DFT results

4H-silicon carbide (P63mc, No. 186), Cl_C–V_Si, 4H polytype, charge 0, spin 1/2, on the hexagonal site of C and the quasi-cubic site of Si, about C1 symmetry, nucleus: Si with 4 C at 1.83 to 1.90 Å, 1.83 Å from the atom with the most spin by r2SCAN on HSE06 geometries (remark: the isotropic part lacks core polarization) => isotropic ²⁹Si hyperfine coupling a 31.6 MHz, axial ²⁹Si hyperfine coupling b (A∥ = a + 2b) 0.86 MHz
diamond cubic Si (Fd-3m), Al on Si's site next to Au on Si's site, charge +1, spin 1/2, about Cs symmetry, nucleus: Si with 4 Si at 2.35 to 2.36 Å, 3.77 Å from the atom with the most spin by hybrid DFT (HSE06) (remark: the isotropic part lacks core polarization) => isotropic ²⁹Si hyperfine coupling a -9.31 MHz, axial ²⁹Si hyperfine coupling b (A∥ = a + 2b) -3.26 MHz